Simulation summary

Cd-substituted ZnS in the layered hexagonal phase, kept flat, with Cd at 33.3% cation-site occupancy (stress-free, Zn32Cd16S48 SQS supercell, one configuration) was studied in r2SCAN+rVV10, where its ECN of Zn equals 3.4, its mean bond length at Zn sites equals 2.323 Å, its ECN of Cd equals 4.2, its mean bond length at Cd sites equals 2.556 Å, its ECN of S equals 3.5 and its mean bond length at S sites equals 2.382 Å.
Within r2SCAN+rVV10, wurtzite ZnO with Na on 25% of the cation sites and B on 25% of the cation sites (stress-free, one quasi-random Zn24Na12B12O48 cell) is found to have an ECN of Zn of 3.7, a mean bond length at Zn sites of 1.960 Å, an ECN of Na of 4.2, a mean bond length at Na sites of 2.245 Å, an ECN of B of 3.0 and a mean bond length at B sites of 1.392 Å.
zinc blende ZnO with Li on 16.7% of the cation sites and Ga on 16.7% of the cation sites (stress-free, one quasi-random Zn32Li8Ga8O48 cell) was studied in r2SCAN+rVV10, where its ECN of Zn equals 3.9, its mean bond length at Zn sites equals 1.959 Å, its ECN of Ga equals 4.0, its mean bond length at Ga sites equals 1.858 Å, its ECN of Li equals 3.8 and its mean bond length at Li sites equals 1.941 Å.
Zn-doped rutile TiO2 (1 Zn on Ti sites and 1 on interstitial sites per 8 f.u.) (minimum-energy configuration among those examined, symmetry P1, at zero applied stress) was studied in r2SCAN+rVV10 (remark: not checked against measurements; functionals give different forms of the rutile cell), where its ECoN(Zn) equals 4.6 and its greatest distance of any O atom from its ideal site equals 0.22 Å.
Within r2SCAN+rVV10, (Zn, Ti) co-doped layered hexagonal Al0.75Sc0.25N with 8.33% Zn and 8.33% Ti on the cation sites, layers held flat (stress-free, Al28Sc12Ti4Zn4N48 SQS supercell, one configuration) is found to have an ECN of Zn of 4.6, a mean bond length at Zn sites of 2.096 Å, an ECN of N of 4.5 and a mean bond length at N sites of 2.006 Å.